First-principles data

At the ωB97M-V/C-PCM//B3LYP-D4 level, the aqueous cleavage of the Ti-N bond of Ti(OH)3-NHTi(OH)3 (a cluster model of the oxidised surface of a nitride of Ti) by HO2⁻ (keeping its O-O bond) (3 further explicit waters, etchant at 1 mol/L, a path on which the metal first binds the new group) (remark: this method missed its lab check; includes the metal's uptake of water; the metal may hold too few waters; forms with a further bridge, which can be much lower, were left out) shows a reactant-complex free energy at 25 °C, referenced to the free reactants of -75.2 kJ/mol, a ΔG‡(TS1) vs. separated reactants (Ti–O formation, 25 °C) of -42.5 kJ/mol, a Gibbs free energy of the first intermediate (bond intact, new non-water ligand on the metal) relative to the separated reactants at 25 °C of -65.8 kJ/mol, a Gibbs free energy change from the isolated reactants to the second transition state (involving 2 H transfers) at 25 °C of -46.7 kJ/mol, a relative Gibbs energy ΔG of INT2 (bond uncleaved, incoming non-water group bound to the metal, 25 °C, separated reactants as zero) of -74.2 kJ/mol and a G_rel of the 3rd TS (Ti-N bond-breaking step, T = 25 °C, zero at isolated reactants) of -84.6 kJ/mol.
According to ωB97M-V/C-PCM//B3LYP-D4, the aqueous cleavage of the Si-N bond of Si(OPO(OH)2)(OH)2-NHSiH3 (a cluster model of nitride in phosphoric acid) by HF2⁻ (3 further explicit waters, etchant at 1 mol/L, associative path) (remark: this method missed its lab check) has a reactant-complex free energy at 25 °C, referenced to the free reactants of -23.8 kJ/mol, a relative Gibbs energy of TS1 (Si-F bond forming and H transfer, 25 °C, separated reactants taken as zero) of 0.8 kJ/mol, a relative free energy ΔG of the adduct IM1 at 25 °C (separated reactants taken as zero) of -38.9 kJ/mol, a Gibbs free energy change from the isolated reactants to the second transition state (involving 3 H transfers) at 25 °C of 5.3 kJ/mol, a relative Gibbs energy of the adduct INT2 (25 °C, separated reactants as zero) of -46.4 kJ/mol and a G_rel of the 3rd TS (Si-N bond-breaking step, T = 25 °C, zero at isolated reactants) of -34.6 kJ/mol.